First-principles data

Compound; Space group; Case; Method; Remark; Result
orthorhombic perovskite KNbO3; -; H_O defect (6-fold site), sublattice concentration 1/18; DFT-PBEsol; -; "computed maximum gap around the Fermi energy 1.664 eV; computed highest occupied to lowest unoccupied eigenvalue gap 0.000 eV"
tin gallium fluoride SnGaF5; C2/c, No. 15; Bi_Sn defect, sublattice concentration 1/4; MN15; doubtful; computed maximum gap around the Fermi energy 3.536 eV
GeSiN2O; Cc, No. 9; Ga_Si defect, x_Ga = 25%; DFT-r2SCAN; -; "computed maximum gap around the Fermi energy 3.599 eV; computed highest occupied to lowest unoccupied eigenvalue gap 0.000 eV"
Dion–Jacobson layered perovskite CsSr2Nb3O10; -; V_Sr^× defect, calculated in a cell of 32 atoms; TASK; -; "computed maximum gap around the Fermi energy 1.891 eV; computed highest occupied to lowest unoccupied eigenvalue gap 0.000 eV"
lanthanum bismuth oxide LaBiO3; P2_1/c, No. 14; O_i^× defect, calculated in a cell of 40 atoms; DFT-HSE06; -; "computed maximum gap around the Fermi energy 2.630 eV; computed highest occupied to lowest unoccupied eigenvalue gap 0.596 eV"
Ga6TeSe5; P3m1, No. 156; -; TPSSh; -; "computed maximum gap around the Fermi energy 1.440 eV; computed highest occupied to lowest unoccupied eigenvalue gap 1.440 eV"
SnSi7; Pmm2; As substituting for Si (site 4 of 7), 1 in 28; LAK; -; "computed maximum gap around the Fermi energy 0.235 eV; computed highest occupied to lowest unoccupied eigenvalue gap 0.000 eV"
CdGaSbSe; R3m, No. 160; -; DFT-HSE06; -; "computed maximum gap around the Fermi energy 0.929 eV; computed highest occupied to lowest unoccupied eigenvalue gap 0.929 eV"
Mg2Mo3O8; P63mc; In substituting for Mo, 1 in 6; DFT-HSE06; -; "computed maximum gap around the Fermi energy 0.800 eV; computed highest occupied to lowest unoccupied eigenvalue gap 0.000 eV"
O1-NiO2; P-3m1; -; HSE06+D3(BJ); -; "computed maximum gap around the Fermi energy 2.425 eV; computed highest occupied to lowest unoccupied eigenvalue gap 2.425 eV"
barium tungsten oxide Ba3W2O9; R-3c, No. 167; Na_Ba defect, sublattice concentration 1/6; DD-RSH-CAM; doubtful; computed maximum gap around the Fermi energy 4.438 eV
β-Ge3N4; -; Mg_Ge defect, sublattice concentration 1/12; DFT-HSE06; -; "computed maximum gap around the Fermi energy 1.546 eV; computed highest occupied to lowest unoccupied eigenvalue gap 0.000 eV; net spin magnetic moment per cell 2 Bohr magnetons; largest local spin magnetic moment μ_spin 0.641 Bohr magnetons"